Simulation summary

When MnFe2Co4Ni5 (Pmmm) (+2.4% uniaxial strain along [001]) is calculated with MEAM (force field), the E_strain is 3.368 meV per atom and the uniaxial stress (+ tensile, − compressive) is 4.060 GPa.
We ran PBEsol on Sr3GeS (P3m1) (+2% isotropic strain within the (0001) plane) and found that its computed minimum direct band gap is 0.663 eV.